Computed values

[binary-encounter-Bethe (BEB) theory on Hartree-Fock orbitals with an ωB97M-V threshold] gaseous Ir(iPr-amd)(CO), name: carbonyl(N,N'-diisopropylacetamidinato)iridium (remark: not checked against measurements; Hartree-Fock's electronic state may differ from DFT's): Maxwellian electron-impact ionization rate coefficient at Te = 2 eV = 1.4e-15 m³/s, Maxwellian electron-impact ionization rate coefficient at Te = 3 eV = 8.4e-15 m³/s, Maxwellian electron-impact ionization rate coefficient at Te = 5 eV = 4.6e-14 m³/s, Maxwellian electron-impact ionization rate coefficient at Te = 10 eV = 2.3e-13 m³/s
[r2SCAN meta-GGA] amorphous In-Ga-Zn-O (In:Ga:Zn = 4:2:3), O atom (neighbours Ga at 1.94 Å (which has 5 O), Ga at 2.00 Å (5 O), In at 2.18 Å (5 O), In at 2.22 Å (6 O)), pristine, quenched model 1 (remark: not checked against measurements; a learned potential made the glass): initial-state O 1s core-level shift (CLS) from the mean O binding energy in the defect-free film = -0.12 eV
[DD-PBE0 on HSE06 geometries] α-quartz SiO2 [No. 154], fluorine-magnesium pair (F_O–Mg_Si), charge 0, spin 1/2, about C1 symmetry, nucleus: Mg with 3 O at 1.82 to 1.99 Å and 1 F at 1.95 Å, part of the defect, 1.99 Å from the atom with the most spin (remark: HSE06, which gave the structure, may spread the hole too far; the isotropic part lacks core polarization): isotropic hyperfine constant a(²⁵Mg) = 3.04 MHz, axial component b of the ²⁵Mg hyperfine tensor (A∥ = A_iso + 2b) = -0.29 MHz
[r2SCAN meta-GGA] amorphous In-Ga-Zn oxide (In:Ga:Zn = 1:1:2), O atom (bonded to 2 Ga and 1 Zn; 3.07 Å from the defect) at interstitial H (charge -1; as H on metal; nearest metals Zn at 1.7 Å, In at 2.1 Å, Zn at 2.3 Å, Ga at 2.6 Å and In at 3.2 Å) (remark: not checked against measurements; a learned potential made the glass; usually not the lowest form at this charge; without the cell's charged background, about 0.2 eV higher per unit of positive charge; with the core hole its sign may differ): initial-state O 1s core-level shift (CLS) from the mean O binding energy in the defect-free film = 0.06 eV, initial-state chemical shift of the O 1s XPS binding energy from the same atom's defect-free value = -0.12 eV